* clean stepped Si(001)-2×1 with rebonded SB steps, reaction Si3H8(g) → SiH(SiH3)2* + H* (dissociative adsorption) at the two atoms of the upper terrace's last dimer (bare Si and bare Si), surface supercell of 4.73 nm²: r2SCAN+rVV10 (remark: this method missed its lab check on barriers; the steps were kept buckled, though a level form with spins is lower in some methods) Ea (relative to the adsorbed state) 0.53 eV, ΔE‡ measured from the infinitely separated reactants -0.33 eV, reverse activation energy 2.13 eV, overall activation energy, largest rise from any state to a later one 0.53 eV
* zinc-blende GaSb [F-43m, #216], O_i center, μi = μi(pure element) for every species: r2SCAN+rVV10 with HSE06 band edges (remark: an unsure finite-size correction; a lower state may be missing; not checked against measurements) ΔHf (EF = E_VBM + Eg/2) -1.24 eV, energetically most favorable charge state, Fermi level halfway between VBM and CBM 0.00 e
* monoclinic HfO2 [P21/c], Cr on Hf's site, with the pure elements as reservoirs: HSE06 (remark: a hybrid suits this metal reservoir poorly; not checked against measurements) ΔHf (EF = E_VBM + Eg/2) 5.03 eV, energetically most favorable charge state, Fermi level halfway between VBM and CBM -1 e, energy of formation for net charge +2 with the electron chemical potential at the VBM 5.46 eV, energy of formation for net charge +1 with the electron chemical potential at the VBM 5.69 eV, energy of formation for net charge 0 with the electron chemical potential at the VBM 6.41 eV, energy of formation for net charge -1 with the electron chemical potential at the VBM 7.87 eV
* LaTe3 [Cmcm, #63], crystal structure from r2SCAN, cell edges a, c, b in order of increasing length: HSE06 + Boltzmann transport with a constant mean free path (remark: the same calculation in r2SCAN missed its lab check; without dispersion, so weakly bound layers or chains may lie too far apart; may not be converged; so anisotropic that a polycrystal's value can lie far from the mean; numerically unsure, as it hardly conducts in one direction) ordinary low-field Hall coefficient RH for B ∥ a at 295 K (negative for electrons) -5.86 ×10⁻¹⁰ m³/C, ordinary Hall effect (OHE) coefficient in a weak b-axis magnetic field at 295 K (negative for electrons) 0.023 ×10⁻¹⁰ m³/C, normal Hall coefficient at 295 K in a weak magnetic field parallel to c (negative for n-type conduction) -6.11 ×10⁻¹⁰ m³/C, orientation-averaged normal Hall coefficient at 295 K (low field, negative for n-type conduction) -3.98 ×10⁻¹⁰ m³/C
* the product complex of the gas-phase silylation Co(acac)2 + SiH4 → Co(SiH3)(acac) + Hacac, quartet; Hacac: acetylacetone (enol), acac: acetylacetonate: ωB97X-D3(BJ) hydrogen–oxygen distance for the bond that the reaction forms 1.00 Å, bond order (Mayer) of the H–O bond formed on going from reactants to products 0.90
* adsorbed Si2H6 + adsorbed F → adsorbed SiH3SiH2 + adsorbed HF on Ru/Si-terminated CsCl-type RuSi(110): harmonic transition-state theory on rev-vdW-DF2 (remark: this method missed its lab check on barriers; an adsorbate has partly split) log₁₀(k1/s⁻¹), forward step, per site with θ = 1 for each adsorbed reactant, T = 200 °C -0.5, log₁₀(k1/s⁻¹), forward step, per site with θ = 1 for each adsorbed reactant, T = 300 °C 1.9, log₁₀(k1/s⁻¹), forward step, per site with θ = 1 for each adsorbed reactant, T = 400 °C 3.6
* melt-quenched amorphous InGaZnO4 (quench rate 3 K/ps), O atom (neighbours Ga at 1.87 Å (which has 4 O), Ga at 1.98 Å (5 O), In at 2.16 Å (5 O); 2.53 Å from the defect) at interstitial H (charge 0; as H on metal; nearest metals In at 2.0 Å, Ga at 2.1 Å, Ga at 2.7 Å, Ga at 2.7 Å and In at 2.8 Å): r2SCAN (remark: a learned potential made the glass; the structure isn't a minimum in HSE06; this form is never the stable one in HSE06) contact hyperfine parameter for O-17 -10.4 MHz, smallest-magnitude principal value of the ¹⁷O hyperfine tensor 4.8 MHz, ¹⁷O hyperfine tensor eigenvalue of second-largest magnitude 5.2 MHz, ¹⁷O hyperfine principal value (largest in magnitude) -41.2 MHz
* α-cristobalite SiO2(101) with 4.9 single Si-OH groups per nm², reaction O-SiH(NMe2)2* + O3 → O-SiH(NMe2)(NMeCH2-OOOH)* (oxidant's insertion; following O-H* + SiH(NMe2)3 → O-SiH(NMe2)2* + HNMe2; the grafted Si is bonded to one O of the surface), surface supercell of 1.63 nm²: rev-vdW-DF2//r2SCAN+rVV10 (remark: not checked against measurements) reaction energy ΔE, separated reactants → product -1.99 eV, reaction energy for the lowest-energy site found, from separated reactants to product -2.27 eV
* amorphous Al2O3 with 7.2 OH/nm², reaction [C2H3O2]* + WCl5 → Cl* + [C2H3O2]WCl4* at a full inhibitor layer of acetic acid (bound by AcOH + OH* → C2H3O2* + H2O; 5.4 per nm²), supercell area 1.11 nm², p_gas = 10 Pa: transition-state theory on HSE06-D3(BJ)//r2SCAN+rVV10 (remark: not checked against measurements; from a constrained structure, not a true saddle; one patch of a glass that a learned potential made; other bonds change too; the reference layer relaxed to a lower form; the slab has a lower form; with estimated vibrations) decadic logarithm of the reverse reaction rate constant, k in s⁻¹, at 400 °C 3.0
* elementary step CH3N(CH3)CHO* + * → CH3N(CH)CH3* + O* on Cu(111): r2SCAN+rVV10//rev-vdW-DF2 (remark: the same calculation in rev-vdW-DF2 missed its lab check) intrinsic activation energy of the surface step, from the adsorbed reactant 1.66 eV, saddle-point energy with respect to the gaseous reactant 0.78 eV
* NH adsorbed on the bare (0001) facet of Ru, adsorbed without dissociation, 0.99/nm²: RPBE min. d(N–Ru), adsorbate N to surface Ru 2.02 Å
* initially clean Al(111) after adsorption of 14.5 Cl atoms per nm², reaction Cl(g) → Cl(surface), cell area 0.83 nm²: rev-vdW-DF2//r2SCAN+rVV10 (remark: r2SCAN+rVV10 missed its lab check; a rebuilt layer, which a real surface needn't reach) ΔEr averaged over coverage from 0 to this value -3.59 eV
* Pca2_1 ZrO2 (100) slab in vacuum (6 cation layers), polar axis ∥ c, biaxial strain ε = +1.5%, uncapped: r2SCAN+rVV10 (remark: not checked against measurements; it may have no barrier to the lower form; only metastable) surface stress σs parallel to the 5.14 Å side of the cell (+ tensile, − compressive) 1.01 N/m, surface stress σs perpendicular to the 5.14 Å cell vector (negative if compressive) 1.04 N/m, absolute in-plane shear surface stress parallel to the 5.14 Å cell edge 5.65 N/m
* an isolated pair of neutral Ca and Cu atoms, lowest electronic state found, relative to the separate atoms: scalar-relativistic MP2 (remark: not checked against measurements) pair potential V(r) at r = 1.2 Å 29.32 eV, pair potential V(r) at r = 1.3 Å 18.53 eV, pair potential V(r) at r = 1.4 Å 11.85 eV, pair potential V(r) at r = 1.5 Å 7.615 eV, pair potential V(r) at r = 1.6 Å 4.912 eV, pair potential V(r) at r = 1.8 Å 1.845 eV
* Pca2₁ ZrO2 with Al on 12.5% and Ta on 12.5% of the cation sites, unstressed, a single quasi-random Zr24Al4Ta4O64 supercell, uniform P reversal in which polar and spacer layers trade places: LDA (remark: not checked against measurements) energy of the switched state relative to the initial state, with the dopant sites unchanged 7.2 meV per formula unit, Psp (half the switching charge along c) 44.6 μC/cm2
* aqueous [CeCl(OH)(H2O)6]⁺, dodecahedral, doublet: ωB97M-V/SMD//B3LYP-D4 with 12 explicit outer waters summed IAO partial charge of the outer waters 0.18 e
* clean Co(0001), Mo atom (in Cl2MoO; bonded to O and 2 Cl, and to 2 Co of the surface) of the adsorbed product of the step MoO2Cl2 → MoOCl2* + O*, surface concentration Γ = 1.19 nm⁻²: r2SCAN ΔSCF on r2SCAN+rVV10 geometries (remark: not checked against measurements; the product may have lower forms; about the mean of a spin-split line; less sure for a transition metal in a compound) Mo 3d5/2 core-level shift (CLS) referenced to Mo with 2 O and 2 Cl neighbors in the free MoO2Cl2 molecule, with the adsorbate-free substrate's work function added -5.72 eV, Mo 3d5/2 core-level shift in the initial-state approximation, referenced to Mo with 2 O and 2 Cl bonded neighbors in gaseous MoO2Cl2, with the pre-adsorption work function added -1.49 eV, final-state (screening) part of the Mo 3d5/2 shift (relative to Mo bonded to 2 O and 2 Cl in gaseous MoO2Cl2, after adding the adsorbate-free surface's work function) -4.23 eV
* selenium substituting for tin in a free-standing black-phosphorus-like puckered SnSe monolayer: HSE06 (remark: one charge is never the lowest in HSE06 (negative U); such values missed their lab check) (2+/+) defect level above the top of the valence band 0.06 eV, (2+/+) defect level below the bottom of the conduction band 1.54 eV, ε(+2/+1) − E_vac -4.71 eV
* extra Li atom in OSG (SiCOH) with a methyl group on every Si, εF = Eg/2, referenced to the VBM: DD-PBE0 on r2SCAN geometries (remark: not checked against measurements; the glass is a bond-switching model) stable charge state q 1 e
* oxygen vacancy (V_O) close to the interface between amorphous HfO2 and amorphous In2O3, 5.4 Å into the amorphous HfO2 from interface 1, total charge +1, reaction: H in the O vacancy → the vacancy + H on a nearby anion: r2SCAN + transition-state theory with a kT/h prefactor (remark: one path at one site in one model; the products have a lower arrangement; not checked against measurements) log10 kr (s⁻¹, ZPE-corrected, T = 125 °C) 10.6, log10 kr (s⁻¹, ZPE-corrected, T = 400 °C) 11.7
* a-InGaZnO (In:Ga:Zn = 10:1:1), O atom (bonded to 4 In at 2.12 to 2.30 Å) (the higher in coupling of 2 such), sample 4, generated by quenching, no defect introduced: HSE06 on r2SCAN geometries (remark: such values missed their lab check; a learned potential made the glass; the sign means little, as η is near 1) ¹⁷O quadrupolar coupling constant C_Q -2.54 MHz
* Nb [Im-3m], free-standing 3.05 nm thick (110) film, 13 atomic layers: PBEsol on rescaled r2SCAN geometries (remark: not checked against measurements) excess energy with respect to bulk at 0 K 0.168 eV per atom, excess energy normalized by the nominal surface area at 0 K 2.30 J m⁻²
* wurtzite GaN [P63mc, #186], Co_Ga center, charge -1, spin 3/2, about C3v symmetry, nucleus: Co with 4 N at 2.02 to 2.03 Å, part of the defect and with the most spin: PBEsol on HSE06 geometries net spin within the atom's Voronoi cell 2.408 electrons
* gas-phase abstraction Ru(acac)2(CO)2 + H → Ru(CH3C(O)CHC(CH2)O)(acac)(CO)2 + H2, acac: acetylacetonate: PW6B95-D3(BJ)//ωB97X-D3(BJ) (remark: the same calculation in ωB97M-V missed its lab check on activation energies) enthalpy barrier at 298 K with respect to the free reactants on the doublet potential energy surface 19.2 kJ mol⁻¹